Simulation summary

r2SCAN+D3(BJ) run on AgPd3Al3 (No. 44) finished: V/N = 14.8 Å³ per atom
SevenNet-0 (machine-learned potential) run on V3TaN (No. 221) finished: lowest zone-center optical phonon frequency (negative if imaginary) = -139.3 cm-1
GW (G₀W₀@r2SCAN) run on CuNiGe3O8 (No. 8), under biaxial strain of -1.5% in the (100) plane finished: calculated energy band gap = 3.68 eV
LDA run on Pt2SSe3 (No. 164) (remark: doubtful: it relaxed to a cell whose proportions differ from the given one's by over 8%) finished: formation energy = -0.45 eV per atom
HSE06+D3(BJ) run on downeyite (SeO2), under biaxial strain of -1% in the (001) plane (remark: without LO-TO splitting) finished: highest Γ-point phonon frequency = 973 cm-1
AM05 run on YV2Ga2 (No. 139), 15 GPa finished: calculated energy band gap = 0.00 eV
r2SCAN run on Sr4TeSI2 (P2/m) finished: lowest zone-center optical phonon frequency (negative if imaginary) = 52.76 cm-1
LDA run on MgZr3Pt2PdAl2 (No. 38) (remark: doubtful: it includes the strain energy of another functional's geometry) finished: formation energy = -0.88 eV per atom
SevenNet-0 (machine-learned potential) run on ScZrS (No. 129) finished: lowest zone-center optical phonon frequency (negative if imaginary) = 66.15 cm-1
GW (G₀W₀@r2SCAN) run on K2CaI2Br2 (No. 8) finished: calculated energy band gap = 5.96 eV
PBEsol+U run on ScLiO2 (R-3m) (remark: doubtful: the cell is unstable against strain in DFT) finished: elastic stiffness coefficient c11 = 221.0 GPa, elastic stiffness coefficient c12 = 59.87 GPa, elastic stiffness coefficient c13 = 46.97 GPa, elastic stiffness coefficient c33 = 296.4 GPa, elastic stiffness coefficient c44 = -16.43 GPa
PET-MAD-S 1.6 (machine-learned potential) run on CaInAlTe4 (No. 125) (remark: without LO-TO splitting) finished: highest Γ-point phonon frequency = 330 cm-1
EAM (force field) run on Ti2TaMo2 (R-3m) finished: G_VRH = 70.87 GPa, VRH Young's modulus = 186.1 GPa, elastic stiffness coefficient c11 = 276.4 GPa, elastic stiffness coefficient c12 = 121.5 GPa, elastic stiffness coefficient c13 = 98.33 GPa, elastic stiffness coefficient c33 = 300.6 GPa
PBEsol run on Mg4IrPtAl2 (No. 187) finished: calculated energy band gap = 0.00 eV
HSE06 run on BaCdBiBr (No. 166) (remark: doubtful: the gap is so narrow that the bands may be inverted) finished: reciprocal of the direction-averaged inverse hole effective mass = 0.214 m0
rSCAN run on YSc2AlN4 (No. 65), under biaxial strain of +2.4% in the (010) plane finished: E_strain = 12.85 meV per atom, mean in-plane stress (negative in compression) = 7.175 GPa
HSE06 run on ScIrRhGa (No. 119) finished: calculated energy band gap = 0.00 eV
PBEsol run on In5GaN2Bi4 (No. 5) finished: formation energy = 0.14 eV per atom
PBEsol run on GaAlBAs3 (No. 44) finished: compression modulus = 86 GPa
rev-vdW-DF2 run on Sr3PdAs4 (No. 71), under biaxial strain of +2.4% in the (001) plane finished: electronic DOS in a window of about ±0.2 eV centered on the Fermi energy = 0.290 states/eV per atom, E_strain = 7.789 meV per atom, mean in-plane stress (negative in compression) = 1.927 GPa
PBEsol run on Mg3Ga2O6 (No. 160) finished: V/N = 11.1 Å³ per atom
PET-OMAD-S (machine-learned potential) run on SnGe2Si5 (No. 111), +1% [001] uniaxial strain finished: V/N = 22.3 Å³ per atom
HSE06 run on NbFePt2 (No. 123) finished: electronic DOS in a window of about ±0.2 eV centered on the Fermi energy = 0.537 states/eV per atom, spin polarization ratio near the Fermi energy = 17.99 %, maximum local spin moment = 3.283 μB
LDA run on Ba3Ga2WO9 (No. 164) (remark: doubtful) finished: reciprocal of the direction-averaged inverse hole effective mass = 1.246 m0